Crystal  Space group  Theory  Result
monoclinic Sr5V2N6  C2/c, no. 15  r2SCAN  electron mass (at 9° from [10−1]) 0.96 m_e; electron mass (along b) 2.5 m_e; electron mass (at 23° from the normal to the bc plane) 3.2 m_e
orthorhombic NdScO3  Pnma, no. 62  r2SCAN  electron mass (along b) 1.2 m_e; electron mass (along a) 2.4 m_e; electron mass (along c) 3.0 m_e
C9H16O3  P21  r2SCAN+rVV10  electron mass (along b) 2.1 m_e; electron mass (along a) 3.6 m_e
monoclinic C6H14F4HfN2O2  C2/c, no. 15  r2SCAN+rVV10  electron mass (at 6° from [101]) 28 m_e
C3H10N2O2  Pna21  r2SCAN+rVV10  electron mass (along a) 0.77 m_e; electron mass (along b) 1.4 m_e; electron mass (along c) 5.3 m_e
triclinic Rb2ZnCo3F12  P-1, no. 2  r2SCAN+U  electron mass (at 5° from c) 21 m_e; electron mass (at 16° from b) 38 m_e
triclinic C4H20Cl4CoN2O4  P-1, no. 2  r2SCAN+U+rVV10  electron mass (along a) 17 m_e
tetragonal K2TaCl6  I4/mmm, no. 139  r2SCAN+rVV10  electron mass (in the ab plane) 2.0 m_e; electron mass (along c) 1.2 m_e
scheelite-type HfSiO4  I41/a, no. 88  r2SCAN  electron mass (in the ab plane) 4.0 m_e; electron mass (along c) 15 m_e
monoclinic C10H12CoN6O6  C2/c, no. 15  r2SCAN+rVV10  electron mass (at 11° from the normal to the bc plane) 9.3 m_e; electron mass (along b) 13 m_e; electron mass (at 11° from c) 33 m_e
monoclinic RbNbF5  C2/c, no. 15  r2SCAN  electron mass (along c) 1.8 m_e
Mg2GeSe4  I-42m  r2SCAN+rVV10  electron mass (in the ab plane) 0.88 m_e; electron mass (along c) 0.66 m_e